Relaxed structures from a DFT study of interstitial O near the interface of HfO2 on Si(001)

They can include metastable forms and reference structures, such as a clean host or a free molecule. Learned potentials proposed many of the starting structures, and made any amorphous part.

A periodic cell (H4Hf39O91Si104, charge -2), relaxed in r2SCAN:
238
Lattice="10.8885 0 0 0 10.8885 0 -0.3885 -0.5417 31.6355" pbc="T T T"
O 1.329 9.347 0.155
O 1.185 4.143 0.277
Si 7.645 8.386 0.372
Si 0.156 10.474 0.387
Si 5.376 10.726 0.432
Si 2.402 3.068 0.528
Si 10.864 5.189 0.645
Si 7.448 3.177 0.727
Si 5.829 4.971 0.719
Si 2.398 8.218 0.67
Si 1.234 1.307 1.661
Si 9.331 9.47 1.686
Si 6.548 1.338 1.846
Si 9.303 4.021 1.917
Si 3.975 4.095 1.913
Si 6.702 6.793 1.883
Si 3.934 9.501 1.859
Si 1.145 6.745 1.951
Si 8.02 -0.027 3.101
Si 10.727 2.595 3.128
Si 2.551 0.008 3.156
Si 5.283 8.12 3.209
Si 10.632 8.144 3.187
Si 5.219 2.654 3.272
Si 2.585 5.434 3.251
Si 8.051 5.467 3.283
Si 9.359 1.294 4.525
Si 1.192 4.008 4.51
Si 1.158 9.516 4.501
Si 6.667 9.507 4.511
Si 3.874 1.307 4.61
Si 6.627 4.059 4.558
Si 3.909 6.798 4.595
Si 9.386 6.796 4.64
Si 5.29 -0.052 5.901
Si 10.699 -0.048 5.904
Si 2.524 2.686 5.933
Si 8.003 2.677 5.882
Si 5.259 5.41 5.923
Si 10.759 5.388 5.91
Si 2.518 8.157 5.896
Si 7.986 8.158 5.928
Si 9.364 4.037 7.241
Si 3.907 9.486 7.248
Si 1.159 1.321 7.265
Si 6.642 1.32 7.266
Si 3.9 4.049 7.288
Si 1.204 6.764 7.285
Si 6.619 6.783 7.258
Si 9.351 9.495 7.296
Si 2.544 -0.039 8.588
Si 5.276 2.679 8.628
Si 10.705 2.686 8.622
Si 7.99 5.406 8.57
Si 5.25 8.123 8.619
Si 10.708 8.116 8.638
Si 7.989 -0.036 8.657
Si 2.556 5.41 8.665
Si 3.885 1.308 9.959
Si 9.365 1.336 10.001
Si 1.17 4.031 10.001
Si 6.663 4.059 9.96
Si 9.322 6.735 9.961
Si 3.936 6.766 10.019
Si 1.211 9.49 9.966
Si 6.596 9.481 9.994
Si -0.132 -0.024 11.328
Si 5.217 -0.039 11.34
Si 2.54 2.651 11.342
Si 8.021 2.725 11.344
Si 10.672 5.392 11.333
Si 2.56 8.145 11.342
Si 7.94 8.067 11.32
Si 5.309 5.38 11.352
Si 6.572 1.399 12.616
Si 1.176 6.752 12.626
Si 9.338 9.471 12.562
Si 3.915 4.011 12.665
Si 1.203 1.317 12.772
Si 9.373 4.047 12.784
Si 6.627 6.723 12.777
Si 3.893 9.489 12.76
Si 7.96 -0.013 13.808
Si 2.59 5.423 13.946
Si 10.695 8.138 13.926
Si 5.27 2.706 14.093
Si 5.179 8.039 14.098
Si 2.551 -0.035 14.178
Si -0.098 2.716 14.167
Si 7.996 5.362 14.186
Si 6.675 9.502 15.167
Si 9.264 1.264 15.253
Si 9.511 6.734 15.386
Si 1.15 9.383 15.415
Si 3.996 1.302 15.542
Si 1.396 4.091 15.485
Si 3.945 6.538 15.463
Si 6.586 4.015 15.573
Si 2.11 7.562 16.533
Si 8.169 8.291 16.452
Si 10.357 10.572 16.548
Si 5.58 -0.024 16.734
Si 7.724 2.279 16.718
Si 0.417 5.864 16.679
Si 3.007 2.967 16.918
O 9.209 9.466 17.2
O 6.681 1.089 17.288
Si 5.397 5.048 17.391
O 7.148 7.582 17.442
O 4.153 3.884 17.75
H 8.499 2.765 17.88
H 2.362 7.991 17.928
O 10.602 0.414 18.009
O 4.905 6.452 18.047
O 5 9.925 17.977
O 2.332 2.267 18.239
O 0.079 5.415 18.2
O 6.594 4.651 18.429
Hf 5.855 8.03 18.93
Hf 9.216 10.239 19.31
Hf 1.007 1.371 19.449
O 7.671 9.05 19.46
O 1.65 10.27 19.573
O 3.791 8.015 19.691
Hf 3.655 10.045 19.747
O 10.599 2.805 19.767
O 8.11 0.918 19.925
Hf 10.236 4.817 19.942
O 8.747 6.145 19.887
O 4.338 1.074 19.989
Hf 3.968 3.161 20.191
O 5.983 2.888 20.324
O 10.075 8.753 20.339
Hf 6.907 4.839 20.382
O 2.472 4.55 20.487
O 6.518 6.986 20.495
O 8.611 3.783 20.724
O 5.448 9.724 20.697
O 10.497 0.368 20.796
Hf 6.286 0.867 20.87
O 4.837 5.043 20.96
Hf 8.34 7.747 21.028
O 2.08 1.958 21.08
Hf 3.361 6.612 21.1
Hf 9.243 1.998 21.419
Hf 0.852 9.588 21.507
O 0.36 5.28 21.57
O 1.519 7.657 21.599
O 2.942 10.09 21.685
O 7.49 10.118 22.004
O 7.385 1.963 22.283
O 3.948 2.965 22.277
Hf 1.711 3.816 22.308
O 4.51 7.604 22.309
O 6.897 4.966 22.541
O 9.141 6.404 22.456
O -0.18 2.826 22.578
O 5.218 0.565 22.722
Hf 3.181 0.917 22.752
Hf 5.638 9.156 22.782
O 3.048 5.481 22.931
O 10.218 8.786 22.912
Hf 0.162 6.79 22.996
O 7.356 7.991 23.123
Hf 5.024 4.567 23.191
O 1.1 -0.22 23.301
O 9.296 0.738 23.42
O 2.049 2.275 23.741
Hf 8.598 9.763 23.678
Hf 7.819 6.05 23.994
Hf 0.215 1.496 24.117
Hf 6.74 1.508 24.121
O 0.874 5.073 24.078
O 5.912 3.26 24.434
O 1.648 7.765 24.36
O 3.314 -0.234 24.516
O 5.702 6.006 24.54
O 6.623 10.38 24.54
O 4.924 8.588 24.776
Hf 2.618 6.028 24.945
O 9.95 6.687 24.86
O 3.625 4.275 25.098
O 8.528 4.47 25.23
Hf 1.664 9.616 25.25
O 0.232 2.894 25.563
O 5.111 1.361 25.653
O 8.858 9.66 25.693
O 0.749 0.435 25.837
O 8.001 1.562 25.765
Hf 10.51 4.844 25.769
O 7.638 7.131 25.797
Hf 4.793 10.295 25.908
Hf 5.658 7.265 26.103
Hf 4.377 3.043 26.388
O 3.651 6.844 26.517
Hf 9.403 7.814 26.549
O 1.397 5.694 26.557
O 0.339 8.748 26.741
Hf 7.791 3.323 26.844
O 3.047 9.493 26.803
O 5.933 4.229 26.905
O 6.22 9.21 27.08
Hf 8.002 -0.106 27.284
Hf 0.472 1.86 27.37
O 2.501 2.725 27.353
O 9.76 3.415 27.374
O 9.873 6.032 27.52
O 9.808 0.526 27.867
O 4.487 0.334 27.961
O 7.087 1.729 28.012
Hf 2.313 6.69 28.117
O 6.117 6.753 28.121
O 8.884 8.929 28.207
O 1.427 0.245 28.578
O 3.662 5.319 28.704
Hf -0.08 9.745 28.67
O 4.729 2.981 28.78
O 7.815 4.352 28.761
Hf 3.109 9.942 28.795
Hf 5.849 4.912 28.885
Hf 10.076 4.66 29.018
O 1.629 8.476 29.009
O 0.521 3.006 29.106
O 6.942 -0.411 29.197
Hf 2.5 3.645 29.156
O 1.186 5.393 29.196
Hf 6.37 8.512 29.169
Hf 5.632 1.189 29.274
O 4.393 8.489 29.288
O 7.498 7.373 30.483
O 10.195 10.236 30.515
O 4.453 0.016 30.68
O 2.772 2.435 30.733
O 5.355 4.881 30.808
H 7.276 2.296 30.887
O 9.758 5.13 30.925
H 2.658 6.996 31.151
O 6.106 9.035 31.596

A periodic cell (H4Hf39O91Si104), relaxed in r2SCAN:
238
Lattice="10.8885 0 0 0 10.8885 0 -0.3885 -0.5417 31.6355" pbc="T T T"
O 1.353 9.368 0.154
O 1.207 4.162 0.269
Si 7.654 8.39 0.382
Si 0.171 10.485 0.395
Si 5.377 10.719 0.43
Si 2.415 3.08 0.54
Si 10.878 5.197 0.645
Si 7.462 3.188 0.729
Si 5.841 4.979 0.719
Si 2.41 8.231 0.681
Si 1.244 1.324 1.672
Si 9.341 9.486 1.692
Si 6.553 1.348 1.839
Si 9.318 4.036 1.922
Si 3.987 4.115 1.923
Si 6.71 6.803 1.89
Si 3.944 9.511 1.877
Si 1.152 6.759 1.958
Si 8.032 -0.005 3.106
Si 10.742 2.616 3.141
Si 2.566 0.03 3.168
Si 5.301 8.137 3.223
Si 10.646 8.164 3.197
Si 5.235 2.671 3.278
Si 2.602 5.458 3.264
Si 8.068 5.484 3.29
Si 9.372 1.318 4.537
Si 1.208 4.032 4.524
Si 1.174 9.54 4.513
Si 6.684 9.531 4.522
Si 3.89 1.331 4.621
Si 6.644 4.079 4.568
Si 3.929 6.821 4.616
Si 9.399 6.818 4.65
Si 5.309 -0.024 5.912
Si 10.719 -0.019 5.918
Si 2.543 2.714 5.947
Si 8.024 2.707 5.9
Si 5.287 5.434 5.945
Si 10.776 5.416 5.923
Si 2.539 8.191 5.912
Si 8.006 8.186 5.94
Si 1.18 1.352 7.284
Si 6.659 1.351 7.28
Si 3.92 4.075 7.306
Si 9.385 4.07 7.264
Si 1.224 6.797 7.294
Si 6.651 6.815 7.284
Si 3.928 9.524 7.271
Si 9.371 9.524 7.309
Si 2.571 0.005 8.617
Si 5.297 2.71 8.649
Si 10.731 2.722 8.644
Si 8.032 5.45 8.609
Si 5.274 8.157 8.638
Si 8.01 -0.002 8.666
Si 2.578 5.448 8.675
Si 10.736 8.152 8.651
Si 3.906 1.357 10.004
Si 9.379 1.373 10.011
Si 1.199 4.077 10.021
Si 6.676 4.105 9.972
Si 3.954 6.799 10.034
Si 9.38 6.781 10.01
Si 1.232 9.527 9.981
Si 6.621 9.518 10.009
Si -0.108 0.018 11.334
Si 8.035 2.774 11.343
Si 7.977 8.122 11.342
Si 5.248 -0.006 11.368
Si 2.57 2.731 11.386
Si 5.324 5.421 11.377
Si 10.74 5.434 11.398
Si 2.582 8.178 11.358
Si 6.596 1.455 12.626
Si 9.376 9.521 12.587
Si 3.954 4.077 12.749
Si 1.26 6.796 12.717
Si 1.216 1.377 12.765
Si 9.384 4.084 12.79
Si 6.665 6.756 12.778
Si 3.903 9.517 12.773
Si 8.011 0.079 13.807
Si 10.702 8.155 13.954
Si 5.285 2.717 14.144
Si 2.658 5.471 14.12
Si 5.274 8.121 14.098
Si 2.569 0.034 14.152
Si -0.103 2.757 14.165
Si 8.013 5.394 14.199
Si 6.71 9.623 15.145
Si 9.254 1.359 15.303
Si 9.478 6.784 15.417
Si 1.115 9.51 15.351
Si 1.338 4.112 15.523
Si 3.98 1.317 15.58
Si 6.615 4.047 15.609
Si 4.012 6.781 15.612
Si 8.115 8.353 16.431
Si 10.322 -0.258 16.553
Si 2.297 8 16.658
Si 5.583 -0.007 16.759
Si 7.701 2.322 16.797
Si 0.2 5.726 16.795
Si 2.919 2.971 16.904
Si 5.16 5.216 17.106
O 9.186 9.498 17.191
O 6.656 1.13 17.318
O 1.259 6.894 17.292
O 6.981 7.656 17.322
O 4.036 4.039 17.559
H 2.779 8.871 17.751
O 10.588 0.434 18.022
H 8.391 2.846 17.997
O 5.075 9.9 17.986
O 10.513 5.028 18.106
O 2.348 2.338 18.304
O 5.744 5.758 18.539
Hf 5.976 7.989 19.041
Hf 9.231 10.209 19.306
O 7.722 8.958 19.413
Hf 0.987 1.384 19.471
O 3.896 7.845 19.57
O 1.643 10.287 19.555
Hf 3.652 9.96 19.68
O 8.07 0.863 19.889
O 4.308 1.026 19.928
O 10.544 2.779 19.861
O 8.542 6.127 19.864
O 5.953 2.991 20.024
Hf 10.035 4.794 20.008
Hf 3.925 3.135 20.212
O 10.108 8.712 20.297
O 2.462 4.527 20.482
Hf 6.795 4.937 20.451
O 5.463 9.689 20.614
O 8.458 3.735 20.69
O 10.469 0.339 20.794
Hf 6.227 0.853 20.771
O 6.498 7.124 20.766
O 2.075 1.943 21.08
O 4.792 5.036 21.052
Hf 3.311 6.588 21.128
Hf 8.375 7.831 21.18
Hf 9.192 1.955 21.411
O 0.336 5.257 21.537
Hf 0.844 9.554 21.479
O 1.503 7.619 21.579
O 2.937 10.039 21.622
O 7.596 9.877 21.889
O 7.277 1.904 22.188
O 4.047 2.846 22.244
Hf 1.638 3.788 22.285
O 4.39 7.637 22.332
O 9.122 6.315 22.418
O 6.875 4.925 22.5
O 5.223 0.426 22.642
O -0.248 2.809 22.583
Hf 3.184 0.835 22.74
Hf 5.678 9.074 22.745
O 10.155 8.709 22.841
O 3.016 5.405 22.932
Hf 0.144 6.741 22.997
Hf 4.997 4.506 23.228
O 1.061 -0.275 23.268
O 7.406 7.943 23.253
O 9.218 0.744 23.388
O 2.029 2.233 23.682
Hf 8.6 9.736 23.718
Hf 7.82 5.989 24.02
Hf 0.203 1.458 24.098
Hf 6.756 1.469 24.098
O 0.849 5.022 24.06
O 1.622 7.712 24.343
O 5.974 3.236 24.418
O 6.661 10.337 24.442
O 3.291 -0.28 24.492
O 5.71 5.976 24.518
O 9.923 6.64 24.84
O 4.958 8.568 24.754
Hf 2.606 5.978 24.946
O 3.649 4.223 25.093
O 8.537 4.402 25.21
Hf 1.65 9.557 25.268
O 0.247 2.843 25.548
O 5.106 1.318 25.585
O 8.863 9.601 25.705
O 0.722 0.38 25.804
O 7.986 1.501 25.755
Hf 10.506 4.786 25.768
O 7.641 7.024 25.847
Hf 4.779 10.255 25.892
Hf 5.664 7.237 26.102
Hf 4.375 2.981 26.408
O 1.399 5.642 26.543
O 3.648 6.815 26.489
Hf 9.401 7.755 26.572
O 0.345 8.685 26.739
Hf 7.788 3.277 26.843
O 3.051 9.468 26.79
O 5.929 4.181 26.895
O 6.226 9.186 27.05
Hf 8.004 -0.145 27.305
O 2.503 2.682 27.348
Hf 0.475 1.812 27.368
O 9.764 3.365 27.358
O 9.884 5.975 27.511
O 4.489 0.316 27.938
O 9.814 0.481 27.865
O 7.087 1.69 28.006
Hf 2.316 6.654 28.114
O 6.11 6.725 28.119
O 8.889 8.884 28.216
O 1.43 0.207 28.555
O 7.819 4.314 28.742
O 3.665 5.283 28.684
Hf -0.075 9.707 28.691
O 4.729 2.945 28.768
Hf 3.122 9.916 28.806
Hf 5.849 4.881 28.881
Hf 10.077 4.611 29.021
O 1.641 8.449 29.003
O 0.522 2.963 29.097
O 6.939 -0.446 29.186
Hf 2.498 3.613 29.158
O 1.188 5.356 29.18
Hf 6.376 8.475 29.178
Hf 5.629 1.158 29.274
O 4.395 8.455 29.264
O 7.504 7.362 30.494
O 10.207 10.234 30.516
O 4.441 -0.02 30.657
O 2.783 2.426 30.742
O 5.366 4.871 30.8
H 7.285 2.307 30.886
O 9.77 5.119 30.914
H 2.674 7.009 31.164
O 6.106 9.029 31.585

A periodic cell (H4Hf39O91Si104), relaxed in r2SCAN:
238
Lattice="10.8885 0 0 0 10.8885 0 -0.3885 -0.5417 31.6355" pbc="T T T"
O 1.33 9.362 0.153
O 1.191 4.15 0.269
Si 7.637 8.384 0.384
Si 0.158 10.491 0.394
Si 5.352 10.704 0.428
Si 2.412 3.083 0.532
Si 10.875 5.198 0.648
Si 7.444 3.188 0.723
Si 5.827 4.982 0.718
Si 2.389 8.229 0.679
Si 1.235 1.326 1.664
Si 9.322 9.49 1.684
Si 6.53 1.346 1.826
Si 9.301 4.037 1.912
Si 3.972 4.121 1.92
Si 6.692 6.802 1.892
Si 3.92 9.508 1.877
Si 1.138 6.76 1.962
Si 8.009 -0.005 3.096
Si 10.725 2.617 3.129
Si 2.545 0.031 3.164
Si 5.279 8.137 3.218
Si 10.624 8.167 3.19
Si 5.216 2.672 3.269
Si 2.585 5.459 3.262
Si 8.051 5.482 3.283
Si 9.349 1.322 4.523
Si 1.185 4.034 4.514
Si 1.149 9.542 4.506
Si 6.659 9.534 4.513
Si 3.869 1.334 4.612
Si 6.625 4.081 4.559
Si 3.904 6.826 4.609
Si 9.377 6.821 4.64
Si 5.285 -0.021 5.903
Si 10.691 -0.015 5.906
Si 2.52 2.716 5.933
Si 8.002 2.708 5.89
Si 5.264 5.442 5.93
Si 10.753 5.419 5.912
Si 2.512 8.192 5.904
Si 7.979 8.187 5.926
Si 1.153 1.358 7.269
Si 6.633 1.355 7.269
Si 3.897 4.084 7.283
Si 9.362 4.075 7.251
Si 1.194 6.799 7.286
Si 6.619 6.823 7.274
Si 3.898 9.528 7.256
Si 9.338 9.528 7.291
Si 2.539 0.008 8.598
Si 5.268 2.722 8.628
Si 10.706 2.729 8.632
Si 7.997 5.45 8.589
Si 5.245 8.172 8.629
Si 10.697 8.158 8.634
Si 7.982 -0.001 8.653
Si 2.555 5.447 8.655
Si 3.873 1.37 9.973
Si 9.353 1.373 9.992
Si 1.183 4.078 10.007
Si 6.652 4.102 9.959
Si 3.924 6.806 10.01
Si 9.329 6.788 9.985
Si 1.188 9.539 9.959
Si 6.583 9.54 10.009
Si 10.746 0.03 11.329
Si 8.008 2.761 11.331
Si 5.293 5.424 11.348
Si 10.704 5.444 11.347
Si 7.931 8.128 11.331
Si 2.541 8.187 11.317
Si 5.217 0.05 11.359
Si 2.537 2.706 11.377
Si 9.323 9.539 12.57
Si 6.571 1.488 12.668
Si 3.933 4.066 12.705
Si 9.392 4.063 12.738
Si 1.194 6.821 12.661
Si 3.835 9.571 12.706
Si 1.179 1.368 12.787
Si 6.609 6.762 12.765
Si 7.966 0.066 13.839
Si 10.675 8.205 13.928
Si 2.568 5.434 13.997
Si 5.176 8.18 14.017
Si 8.037 5.387 14.111
Si 2.53 0.017 14.177
Si -0.123 2.769 14.185
Si 5.266 2.79 14.187
Si 6.633 9.593 15.16
Si 9.235 1.343 15.322
Si 9.488 6.757 15.344
Si 3.709 6.935 15.392
Si 1.041 9.516 15.419
Si 3.971 1.33 15.547
Si 1.355 4.124 15.521
Si 6.739 4.091 15.624
Si 8.062 8.256 16.359
O 4.572 6.216 16.599
Si 1.881 7.723 16.616
Si 10.206 10.567 16.595
Si 0.332 5.882 16.713
Si 5.529 0.001 16.759
Si 7.702 2.296 16.817
Si 2.764 2.775 16.953
Si 6.046 5.823 17.125
O 6.894 7.33 17.184
O 9.066 9.396 17.156
O 6.617 1.133 17.317
O 1.719 1.783 17.697
H 8.384 2.816 18.026
H 2.306 8.096 17.983
O 4.992 9.888 17.961
O 10.398 0.284 18.108
O 3.676 3.471 18.096
O -0.062 5.417 18.21
O 5.966 5.747 18.744
Hf 5.949 7.985 19.22
O 7.716 8.821 19.272
Hf 0.919 1.314 19.422
Hf 9.127 10.181 19.397
O 1.65 10.23 19.546
O 3.901 7.895 19.633
Hf 3.66 10.029 19.692
O 10.531 2.795 19.769
O 8.024 0.896 19.905
O 4.299 1.082 19.907
O 8.581 6.115 19.904
Hf 10.124 4.806 19.966
O 6.011 3.018 20.107
Hf 3.961 3.263 20.116
O 10.137 8.683 20.271
O 2.501 4.639 20.527
Hf 6.875 4.933 20.561
O 5.52 9.72 20.595
O 8.526 3.752 20.72
O 10.451 0.322 20.819
Hf 6.2 1.001 20.774
O 2.103 2.058 20.914
O 6.533 7.196 20.935
O 4.843 5.074 21.099
Hf 3.317 6.6 21.178
Hf 8.493 7.784 21.241
Hf 9.214 1.974 21.415
Hf 0.847 9.528 21.475
O 0.338 5.228 21.55
O 1.518 7.604 21.6
O 2.924 10.093 21.624
O 7.814 9.762 21.772
O 7.313 1.935 22.222
O 4.04 2.863 22.274
Hf 1.691 3.776 22.269
O 4.383 7.698 22.377
O 9.143 6.255 22.473
O 5.266 0.432 22.618
O -0.199 2.785 22.555
O 6.903 4.872 22.592
Hf 3.253 0.858 22.727
Hf 5.777 9.032 22.701
O 10.175 8.63 22.804
O 3.042 5.426 22.966
Hf 0.179 6.702 23.028
O 1.003 -0.345 23.311
Hf 4.993 4.475 23.259
O 7.478 7.939 23.319
O 9.22 0.772 23.412
O 2.033 2.198 23.637
Hf 8.67 9.733 23.714
Hf 0.218 1.446 24.101
Hf 6.836 1.46 24.134
O 0.884 5.001 24.084
Hf 7.844 5.971 24.075
O 6.765 10.33 24.311
O 1.639 7.696 24.361
O 3.304 -0.251 24.484
O 5.938 3.193 24.477
O 5.724 5.975 24.545
O 5.032 8.602 24.749
O 9.957 6.627 24.871
Hf 2.637 5.979 24.977
O 3.664 4.214 25.109
O 8.572 4.381 25.248
Hf 1.655 9.561 25.257
O 0.276 2.836 25.546
O 5.207 1.258 25.631
O 8.894 9.589 25.706
O 0.756 0.389 25.816
O 8.037 1.487 25.795
Hf 10.549 4.781 25.792
O 7.674 6.998 25.898
Hf 4.756 10.236 25.911
Hf 5.699 7.252 26.102
Hf 4.458 2.966 26.382
O 3.683 6.847 26.496
O 1.442 5.643 26.577
Hf 9.435 7.75 26.592
O 0.369 8.698 26.741
O 3.05 9.489 26.797
Hf 7.846 3.267 26.898
O 5.986 4.17 26.913
O 6.255 9.203 27.05
Hf 8.034 -0.156 27.327
O 2.565 2.667 27.335
Hf 0.524 1.813 27.371
O 9.825 3.371 27.384
O 9.933 5.979 27.539
O 9.848 0.487 27.869
O 4.508 0.307 27.964
O 7.122 1.679 28.04
Hf 2.379 6.673 28.142
O 6.141 6.726 28.121
O 8.919 8.89 28.227
O 1.456 0.215 28.575
O 3.722 5.283 28.669
Hf -0.051 9.714 28.7
O 4.772 2.94 28.781
O 7.861 4.308 28.765
Hf 3.136 9.93 28.837
Hf 5.893 4.884 28.89
Hf 10.159 4.622 29.041
O 1.654 8.458 29.018
O 0.592 2.97 29.098
Hf 2.568 3.607 29.141
O 6.952 -0.461 29.211
O 1.255 5.364 29.208
O 4.377 8.409 29.229
Hf 6.365 8.468 29.185
Hf 5.655 1.149 29.293
O 7.49 7.354 30.496
O 10.205 10.253 30.515
O 4.412 -0.058 30.643
O 2.808 2.436 30.749
O 5.366 4.879 30.801
H 7.269 2.311 30.88
O 9.788 5.143 30.916
H 2.66 7.007 31.165
O 6.078 9.011 31.582

A periodic cell (H4Hf39O91Si104, charge +1, net moment 1 μB), relaxed in r2SCAN:
238
Lattice="10.8885 0 0 0 10.8885 0 -0.3885 -0.5417 31.6355" pbc="T T T"
O 1.323 9.359 0.156
O 1.182 4.149 0.278
Si 7.639 8.386 0.387
Si 0.153 10.489 0.39
Si 5.357 10.711 0.421
Si 2.402 3.08 0.534
Si 10.863 5.197 0.642
Si 7.442 3.188 0.723
Si 5.824 4.98 0.717
Si 2.387 8.226 0.672
Si 1.227 1.324 1.663
Si 9.321 9.49 1.685
Si 6.527 1.348 1.826
Si 9.293 4.038 1.913
Si 3.966 4.118 1.917
Si 6.686 6.802 1.89
Si 3.917 9.511 1.865
Si 1.131 6.759 1.952
Si 8.004 -0.006 3.093
Si 10.718 2.615 3.127
Si 2.54 0.028 3.158
Si 5.271 8.137 3.212
Si 10.619 8.164 3.185
Si 5.21 2.67 3.266
Si 2.576 5.457 3.253
Si 8.042 5.481 3.284
Si 9.34 1.322 4.516
Si 1.176 4.034 4.506
Si 1.141 9.54 4.497
Si 6.65 9.534 4.505
Si 3.86 1.333 4.604
Si 6.613 4.078 4.553
Si 3.893 6.825 4.597
Si 9.368 6.823 4.635
Si 5.276 -0.023 5.899
Si 10.682 -0.018 5.901
Si 2.51 2.716 5.93
Si 7.991 2.705 5.886
Si 5.249 5.437 5.924
Si 10.744 5.417 5.908
Si 2.501 8.188 5.898
Si 7.969 8.188 5.925
Si 9.348 4.073 7.239
Si 3.886 9.524 7.243
Si 1.14 1.357 7.257
Si 6.621 1.354 7.261
Si 3.879 4.085 7.28
Si 1.18 6.8 7.278
Si 6.606 6.817 7.257
Si 9.327 9.531 7.287
Si 2.526 0.003 8.589
Si 5.258 2.723 8.627
Si 10.69 2.725 8.626
Si 7.984 5.449 8.583
Si 5.229 8.159 8.616
Si 10.685 8.157 8.637
Si 7.968 0.001 8.657
Si 2.532 5.446 8.663
Si 3.855 1.369 9.953
Si 9.338 1.382 9.991
Si 1.147 4.078 10.003
Si 6.638 4.108 9.952
Si 3.907 6.805 10.006
Si 9.312 6.787 9.977
Si 1.178 9.54 9.953
Si 6.567 9.52 9.984
Si 5.198 0.022 11.329
Si 10.729 0.027 11.326
Si 8 2.78 11.341
Si 7.908 8.117 11.333
Si 2.525 8.187 11.324
Si 2.516 2.707 11.363
Si 5.28 5.426 11.352
Si 10.663 5.439 11.367
Si 6.556 1.452 12.601
Si 9.315 9.521 12.553
Si 3.918 4.051 12.684
Si 1.176 6.808 12.653
Si 3.834 9.564 12.706
Si 1.162 1.378 12.769
Si 9.338 4.097 12.793
Si 6.593 6.758 12.777
Si 7.966 0.072 13.813
Si 10.637 8.171 13.931
Si 2.574 5.442 13.992
Si 5.182 8.185 14.038
Si 5.248 2.713 14.119
Si 2.505 0.015 14.16
Si -0.129 2.782 14.186
Si 7.952 5.4 14.212
Si 6.652 9.608 15.133
Si 9.219 1.367 15.293
Si 9.442 6.782 15.398
Si 3.695 6.954 15.402
Si 1.02 9.515 15.372
Si 3.956 1.307 15.526
Si 1.348 4.15 15.519
Si 6.589 3.998 15.602
Si 8.073 8.348 16.454
Si 10.26 -0.243 16.558
O 4.482 6.24 16.646
Si 1.869 7.765 16.606
Si 0.331 5.916 16.734
Si 5.537 -0.016 16.76
Si 7.673 2.29 16.79
Si 2.946 2.942 16.915
O 9.125 9.51 17.181
O 6.62 1.11 17.316
Si 5.284 5.003 17.302
O 6.968 7.63 17.35
O 4.125 3.851 17.717
O 4.987 9.888 17.947
O 10.579 0.4 18.031
H 8.357 2.846 17.982
H 2.307 8.15 17.966
O 2.266 2.233 18.196
O 0.009 5.422 18.229
O 5.95 5.563 18.659
Hf 6.011 7.952 19.103
Hf 9.247 10.202 19.331
O 7.75 8.937 19.423
Hf 1.015 1.355 19.483
O 1.69 10.251 19.546
O 3.945 7.832 19.581
Hf 3.698 9.963 19.71
O 10.602 2.803 19.788
O 8.108 0.871 19.892
O 4.357 1.026 19.93
O 8.637 6.119 19.89
Hf 10.161 4.82 19.985
O 6.028 2.953 20.102
Hf 4.001 3.133 20.267
O 10.154 8.709 20.298
O 2.527 4.52 20.497
Hf 6.896 4.905 20.517
O 5.521 9.672 20.604
O 8.563 3.741 20.704
O 10.508 0.338 20.798
Hf 6.278 0.855 20.796
O 6.568 7.09 20.8
O 2.129 1.944 21.069
O 4.859 5.018 21.103
Hf 3.362 6.574 21.161
Hf 8.446 7.817 21.204
Hf 9.242 1.965 21.415
Hf 0.887 9.538 21.488
O 0.386 5.246 21.556
O 1.552 7.609 21.593
O 2.977 10.034 21.637
O 7.656 9.87 21.89
O 7.34 1.896 22.215
O 4.087 2.836 22.288
Hf 1.695 3.776 22.306
O 4.446 7.64 22.34
O 9.169 6.307 22.448
O 5.266 0.412 22.649
O -0.184 2.793 22.57
O 6.939 4.888 22.565
Hf 3.223 0.821 22.766
O 10.198 8.697 22.838
Hf 5.737 9.072 22.767
O 3.06 5.405 22.952
Hf 0.191 6.732 23.021
O 1.1 -0.282 23.273
Hf 5.044 4.5 23.267
O 7.458 7.943 23.271
O 9.27 0.741 23.402
O 2.07 2.224 23.695
Hf 8.651 9.736 23.732
Hf 7.869 5.989 24.049
Hf 0.241 1.45 24.11
Hf 6.804 1.464 24.124
O 0.891 5.013 24.077
O 1.658 7.706 24.358
O 6.717 10.332 24.442
O 3.324 -0.29 24.506
O 6.008 3.223 24.468
O 5.749 5.978 24.537
O 5.005 8.571 24.761
O 9.967 6.638 24.861
Hf 2.645 5.974 24.97
O 3.688 4.221 25.108
O 8.579 4.4 25.233
Hf 1.682 9.55 25.286
O 5.145 1.298 25.594
O 0.28 2.838 25.555
O 8.905 9.596 25.718
O 0.758 0.376 25.813
O 8.032 1.495 25.771
Hf 10.548 4.782 25.786
O 7.68 7.023 25.871
Hf 4.805 10.246 25.912
Hf 5.702 7.237 26.115
Hf 4.423 2.972 26.412
O 3.685 6.825 26.502
O 1.44 5.641 26.565
Hf 9.439 7.751 26.592
O 0.383 8.683 26.757
O 3.079 9.467 26.805
Hf 7.825 3.275 26.858
O 5.965 4.179 26.914
O 6.26 9.184 27.063
Hf 8.041 -0.152 27.318
O 2.544 2.677 27.349
Hf 0.512 1.81 27.376
O 9.802 3.363 27.372
O 9.924 5.972 27.527
O 4.519 0.311 27.947
O 9.848 0.482 27.872
O 7.112 1.682 28.012
Hf 2.359 6.664 28.134
O 6.147 6.721 28.127
O 8.924 8.885 28.23
O 1.459 0.21 28.569
O 3.704 5.284 28.683
Hf -0.044 9.709 28.703
O 4.761 2.941 28.784
O 7.852 4.305 28.755
Hf 3.147 9.922 28.826
Hf 5.886 4.88 28.889
Hf 10.121 4.61 29.03
O 1.666 8.456 29.028
O 0.565 2.965 29.102
O 6.963 -0.453 29.205
Hf 2.541 3.615 29.154
O 1.23 5.36 29.201
Hf 6.385 8.472 29.181
Hf 5.661 1.153 29.279
O 4.404 8.431 29.256
O 7.501 7.356 30.505
O 10.203 10.255 30.516
O 4.426 -0.038 30.644
O 2.794 2.433 30.752
O 5.363 4.878 30.803
H 7.276 2.312 30.882
O 9.769 5.131 30.913
H 2.659 7.002 31.162
O 6.09 9.021 31.595
